Simulation summary

Compound  Space group  Case  experiment  Functional  Theoretical smallest direct gap [eV]
ordered Mg₀.₇₅Zn₀.₂₅O  P4/mmm, tetragonal  -  -  GLLB-SC  5.305
zinc telluride  -  +2.4% biaxial strain in the (001) plane, other dimensions held  unstrained ZnTe (sphalerite, F-43m): band gap 2.25 eV (at Γ)  PBE0@PBE  2.581
ordered Sn₀.₅Si₀.₅SSe  C2, monoclinic  -  -  optB88-vdW  1.669
GaAlN2  P3m1  +1.2% biaxial strain in the (0001) plane  -  HSE06@PBE  3.541